First-principles data

HfSi2C3 [P3m1] by GLLB-SC -> calculated smallest valence-to-conduction band gap at the same k-point 2.206 eV
SiGe9 [R3m] by HSE06 -> enthalpy of formation 0.01 eV atom⁻¹
Ca2ZnCd3Ga2Al2 [C2], +1.5% shear, axes [001] and [010] by SevenNet-0 (machine-learned potential) -> minimum optical phonon frequency ω_min at the Γ point (imaginary modes negative) 33.95 cm^-1
IrPdO4 [Cmmm], +2.25% isotropic strain within the (001) plane by PBEsol -> DOS within ~0.2 eV of EF 0.714 states/eV per atom, spin polarization near EF 5.85 %, largest on-site spin moment 0.221 μ_B